Simulation summary

DFT-r2SCAN predicts that Be2GaSi2N5 (space group P21) has a formation energy of -1.22 eV per atom. DFT-HSE06 predicts that SiC2 (space group P41212) has a net magnetic moment of 0.00 μB per atom. DFT-r2SCAN predicts that AgPb$_{2}$Nb$_{3}$O$_{10}$ (space group P3m1) has a volume of 13.9 Å³ per atom. DFT-HSE06 predicts that wurtzite InN (space group P63mc) has a net magnetic moment of 0.00 μB per atom. DFT-r2SCAN gives Hf(CN$_{2}$)$_{2}$ (space group R$\bar{3}$) a net magnetic moment of 0.00 μB per atom. DFT-r2SCAN predicts that Hg (space group R$\bar{3}$m) has a net magnetic moment of 0.00 μB per atom. DFT-r2SCAN gives Mn$_{2}$GeO$_{6}$ (space group P4$_{2}$/mnm) a largest atomic moment of 2.43 μB, a magnetisation of 0.00 T and a lead of parallel spins over the best other order of -36 meV per magnetic atom. r2SCAN+rVV10 gives Cs2ScTiO3N (space group P21/m) a density of 4.81 g/cm³, an energy above competing phases of 49 meV/atom and a cohesive energy of 5.53 eV/atom. r2SCAN+rVV10 predicts that Sn3SiS8 (space group C2/m) has a density of 3.87 g/cm³, an energy above competing phases of 31 meV/atom and a cohesive energy of 3.87 eV/atom. DFT-r2SCAN predicts that Mg$_{8}$Hg$_{4}$Ti$_{8}$O$_{11}$ (space group R$\bar{3}$m) (remark: the magnetic order is undecided) has a largest atomic moment of 0.45 μB, a magnetisation of 0.04 T, a size of the spin polarisation at Fermi level of 21 % and a lead of parallel spins over the best other order of 0.0 meV per magnetic atom. r2SCANh gives Y8In7SbO24 (space group P-1) a formation energy of -2.76 eV per atom. DFT-r2SCAN gives half-Heusler HfPtGe a density of 12.82 g/cm³, an energy above competing phases of -242 meV/atom and a cohesive energy of 6.38 eV/atom. DFT-HSE06 predicts that CsHf4N5 (space group P63/mmc) has a theoretical band gap of 0.00 eV. DFT-r2SCAN gives the CrNbO$_{4}$(100) surface (space group I4$_{1}$md) an adsorption energy of whole H2 in r2SCAN of -0.33 eV. DFT-r2SCAN predicts that the Zr$_{3}$N$_{4}$(001) surface (space group Cmcm) has an ionization potential of 5.45 eV. DFT-r2SCAN gives Co$_{2}$Ni$_{2}$Cu (space group R3m) (remark: the magnetic order is undecided) a net magnetic moment of 1.01 μB per atom. r2SCAN+rVV10 gives La$_{4}$Ga$_{3}$Si$_{3}$ClF (space group R3m) a formation energy of -1.42 eV per atom. DFT-r2SCAN gives YOsB$_{2}$ (space group Pnma) a density of 10.03 g/cm³, an energy above competing phases of -5 meV/atom, a cohesive energy of 6.78 eV/atom and a states at Fermi level of 0.36 per eV per atom. vdW-DF3-opt2 predicts that AlGeTe (space group P63mc) has a formation energy of -0.28 eV per atom. DFT-r2SCAN predicts that WAl$_{3}$ (space group C2) has a volume of 15.3 Å³ per atom. r2SCAN+rVV10 gives AgRhS$_{2}$ (space group R3m) a bulk modulus of 105 GPa. G₀W₀@r2SCAN (with r2SCAN's spin-orbit coupling added) predicts that Mg$_{6}$SnO$_{8}$ (space group Fm$\bar{3}$m) has a theoretical least direct gap by G0W0 with spin-orbit coupling of 6.84 eV and a theoretical excess of the least direct gap over the band gap by G0W0 with spin-orbit coupling of 0.00 eV. DFT-r2SCAN gives the Al$_{8}$P$_{6}$Te$_{3}$(10$\bar{1}$0) surface (space group P3m1) a surface energy of 0.64 J/m². r2SCAN+U predicts that the MoB$_{2}$O$_{6}$(010) surface (space group Pmn2$_{1}$) has an ionization potential of 8.05 eV.